Simulation summary

| crystal | symmetry | case | theory | result |
|---|---|---|---|---|
| C8N2F4 | P212121 | - | r²SCAN+rVV10 | theoretical VBM–CBM gap 3.38 eV |
| triclinic Mo5Cu4O17 | No. 2 | - | Boltzmann equation in r²SCAN+U | relative contribution of phonon coherences to the lattice thermal conductivity at 300 K (BTE, r2SCAN+U) 41.00 %; average phonon linewidth-to-frequency ratio at 300 K from the Boltzmann transport equation with r2SCAN+U 5.50 % |
| Tl2HfTe3 | P21/m | - | Boltzmann equation in r²SCAN+rVV10 | ratio of coherence conductivity κc to total lattice thermal conductivity κL at 300 K (BTE with the r2SCAN functional) 15.26 %; anisotropy factor κ_lat(max)/κ_lat(min) at T = 300 K from the BTE with the r2SCAN meta-GGA 1.98; smallest eigenvalue of the κL tensor at 300 K (r2SCAN-BTE) 0.42 W/(m·K); average frequency-normalised phonon linewidth at 300 K (Boltzmann transport, r2SCAN) 3.93 %; κl,avg (300 K, phonon BTE, r2SCAN) 0.58 W/(m·K) |
| rhombohedral Co3MnSi4 | No. 146 | (3-1-21) surface plane | r²SCAN | surface energy 2.04 J/m^2 |
| orthorhombic Pr3Ca3Si4 | No. 38 | - | phonons alone in r²SCAN, at 300 K | r2SCAN electron mean free path at 300 K 4.4 nm |
| monoclinic TiCaF5 | No. 15 | - | HSE06 | Λ at κ_cum/κL = 0.5 (HSE06 phonon BTE, 300 K) 6.5 nm; relative contribution of four-phonon processes to the scattering of heat-carrying modes at 300 K, from the Boltzmann transport equation with HSE06 29.2 % |
| hexagonal SnAl5Sr5 | No. 187 | (11-20) surface plane | r²SCAN | electron work function 3.11 eV |
| rhombohedral ordered ZnTe0.25S0.75 | No. 160 | - | r²SCAN+rVV10 | LTC in the direction of easiest heat flow at 300 K from the phonon Boltzmann equation at the r2SCAN level 12.77 W/(m·K) |